[optB88-vdW] Rh2CuAl3 (P4/mmm, #123): mean density of states in a window of roughly ±0.2 eV centred on EF = 0.251 states/eV per atom
[HSE06] cubic tantalum carbide, +1.6% uniaxial strain along [110]: mean density of states in a window of roughly ±0.2 eV centred on EF = 0.253 states/eV per atom, ⟨vF⟩ = 11.80 10⁵ m/s, energy relative to the unstrained structure = 4.533 meV atom⁻¹, uniaxial stress (+ tensile, − compressive) = 8.256 GPa
[rMS-RPBEl] Zr2NbB6 (R-3m, #166): mean density of states in a window of roughly ±0.2 eV centred on EF = 0.205 states/eV per atom
[r²SCAN] Ti3FeTe6 (R-3, #148): mean density of states in a window of roughly ±0.2 eV centred on EF = 0.646 states/eV per atom, Voigt–Reuss–Hill shear modulus = 44.09 GPa, aggregate Young's modulus Y (VRH) = 105.3 GPa, c11 = 106.5 GPa, c12 = 26.07 GPa, c13 = 37.42 GPa
[r²SCAN] Hf2Rh2GaAl (P-6m2), on the lattice of Ti2Rh2GaAl: mean density of states in a window of roughly ±0.2 eV centred on EF = 0.444 states/eV per atom
[MVS] ordered Ta0.5Nb0.5RuCu2 (Pmm2, #25): mean density of states in a window of roughly ±0.2 eV centred on EF = 0.652 states/eV per atom
[r²SCAN] Au2PbSb (P4/mmm, #123), on the lattice of Au2SnSb: mean density of states in a window of roughly ±0.2 eV centred on EF = 0.417 states/eV per atom, ⟨vF⟩ = 11.74 10⁵ m/s
[HSE06] Sc4CoCu2Ga (R-3m, #166): mean density of states in a window of roughly ±0.2 eV centred on EF = 0.487 states/eV per atom
[WC] HfTiP (P-62m, #189), -0.5% uniaxial strain along [11-20]: mean density of states in a window of roughly ±0.2 eV centred on EF = 0.887 states/eV per atom
[rev-vdW-DF2] Cu5Zn4In (P4/mmm, #123): mean density of states in a window of roughly ±0.2 eV centred on EF = 0.227 states/eV per atom
[r²SCAN] Zr6IrSb2 (P-62m, #189), -1.2% biaxial strain in the (0001) plane: mean density of states in a window of roughly ±0.2 eV centred on EF = 0.757 states/eV per atom, energy relative to the unstrained structure = 4.667 meV atom⁻¹, average of the two in-plane principal stresses (tension taken as positive) = -2.731 GPa
[r²SCAN] NbMnSb (P4/nmm): mean density of states in a window of roughly ±0.2 eV centred on EF = 0.718 states/eV per atom
[r²SCAN-L] HfMnCoPt (Pmmm, #47), +1% biaxial strain in the (001) plane, other dimensions held: mean density of states in a window of roughly ±0.2 eV centred on EF = 0.476 states/eV per atom, ⟨vF⟩ = 3.877 10⁵ m/s, spin polarisation in the vicinity of the Fermi level = -82.89 %, max. atomic spin moment ms = 3.313 μB
[optPBE-vdW] Pd3Co2AgIn2 (R3m, #160): mean density of states in a window of roughly ±0.2 eV centred on EF = 1.222 states/eV per atom, spin polarisation in the vicinity of the Fermi level = -70.32 %, max. atomic spin moment ms = 1.677 μB
[PBEsol] LuZrInAl (P4mm), on the lattice of HfZrInAl: mean density of states in a window of roughly ±0.2 eV centred on EF = 0.835 states/eV per atom, ⟨vF⟩ = 3.326 10⁵ m/s
[PBEsol] LiSc4Ir2 (R-3m, #166): mean density of states in a window of roughly ±0.2 eV centred on EF = 0.880 states/eV per atom, Voigt–Reuss–Hill shear modulus = 29.56 GPa, aggregate Young's modulus Y (VRH) = 81.20 GPa, c11 = 142.1 GPa, c12 = 85.87 GPa, c13 = 91.04 GPa
[PBEsol] ordered CeSeBr0.5Cl0.5 (P-4m2, #115), -2% uniaxial strain along [001]: mean density of states in a window of roughly ±0.2 eV centred on EF = 2.906 states/eV per atom, spin polarisation in the vicinity of the Fermi level = 97.64 %, max. atomic spin moment ms = 0.929 μB, energy relative to the unstrained structure = 3.973 meV atom⁻¹, uniaxial stress (+ tensile, − compressive) = -2.440 GPa
[LDA] Zn8In (I4/mmm, #139) (remark: doubtful): mean density of states in a window of roughly ±0.2 eV centred on EF = 0.298 states/eV per atom
[PBEsol] NiAu3In (I4mm, #107), +2% biaxial strain in the (100) plane: mean density of states in a window of roughly ±0.2 eV centred on EF = 0.523 states/eV per atom, energy relative to the unstrained structure = 0.838 meV atom⁻¹, average of the two in-plane principal stresses (tension taken as positive) = 0.542 GPa
[r²SCAN] anti-ThCr2Si2-type Gd2BiO2: mean density of states in a window of roughly ±0.2 eV centred on EF = 0.124 states/eV per atom, spin polarisation in the vicinity of the Fermi level = -3.30 %, max. atomic spin moment ms = 6.754 μB
[PBEsol] LuCuBi2 (P4/nmm), on the lattice of LuCuSb2: mean density of states in a window of roughly ±0.2 eV centred on EF = 0.262 states/eV per atom
[LDA (VWN)] MgZnSiAl2 (I4mm, #107), +1% uniaxial strain along [110]: mean density of states in a window of roughly ±0.2 eV centred on EF = 0.320 states/eV per atom
[LDA] MnCu5Sb (P4/mmm, #123): mean density of states in a window of roughly ±0.2 eV centred on EF = 0.489 states/eV per atom, spin polarisation in the vicinity of the Fermi level = -29.26 %, max. atomic spin moment ms = 3.370 μB, MAE (positive for easy axis) = 0.020 meV atom⁻¹, MAE per unit volume (positive for easy-axis anisotropy) = 0.234 MJ/m³, orbital contribution to the magnetic moment of the most magnetic element = 0.016 μB
[PBEsol] TiZn2Al5 (C2/m, #12), +2% biaxial strain in the (010) plane, other dimensions held: mean density of states in a window of roughly ±0.2 eV centred on EF = 0.347 states/eV per atom, energy relative to the unstrained structure = 8.248 meV atom⁻¹, average of the two in-plane principal stresses (tension taken as positive) = 3.977 GPa
[rMS-RPBEl] FeCoPtNi (Pmmm, #47): mean density of states in a window of roughly ±0.2 eV centred on EF = 0.433 states/eV per atom, ⟨vF⟩ = 4.837 10⁵ m/s, spin polarisation in the vicinity of the Fermi level = -17.93 %, max. atomic spin moment ms = 3.030 μB
[r²SCAN] ordered Zr0.5Ti0.5PdSi2 (Pm, #6), +1.5% biaxial strain in the (001) plane: mean density of states in a window of roughly ±0.2 eV centred on EF = 0.372 states/eV per atom, energy relative to the unstrained structure = 3.768 meV atom⁻¹, average of the two in-plane principal stresses (tension taken as positive) = 2.578 GPa
[r²SCAN] Ru2Co3Pd2 (C2/m, #12): mean density of states in a window of roughly ±0.2 eV centred on EF = 1.016 states/eV per atom, spin polarisation in the vicinity of the Fermi level = -29.01 %, max. atomic spin moment ms = 2.040 μB
[LDA] manganese disulfide (MnS2) (R-3m, #166): mean density of states in a window of roughly ±0.2 eV centred on EF = 0.574 states/eV per atom, spin polarisation in the vicinity of the Fermi level = -15.54 %, max. atomic spin moment ms = 2.630 μB [observed: MnS2 (pyrite, Pa-3): ordered moment 5 μB (for Mn)]
[PBEsol] ScAgCd2 (Fm-3m): mean density of states in a window of roughly ±0.2 eV centred on EF = 0.441 states/eV per atom, ⟨vF⟩ = 5.655 10⁵ m/s, Voigt–Reuss–Hill shear modulus = 27.90 GPa, aggregate Young's modulus Y (VRH) = 75.52 GPa, c11 = 95.29 GPa, c12 = 81.18 GPa
[HSE06] Mo4AlGeC2 (P-6m2, #187), +2.4% biaxial strain in the (10-10) plane, other dimensions held: mean density of states in a window of roughly ±0.2 eV centred on EF = 0.468 states/eV per atom, energy relative to the unstrained structure = 23.72 meV atom⁻¹, average of the two in-plane principal stresses (tension taken as positive) = 11.31 GPa
[optB88-vdW] Nb4Al (Fmmm): mean density of states in a window of roughly ±0.2 eV centred on EF = 0.986 states/eV per atom
[PBEsol] Mg2Ga (P-62m, #189): mean density of states in a window of roughly ±0.2 eV centred on EF = 0.330 states/eV per atom, E − E(P-62c) = -4.02 meV atom⁻¹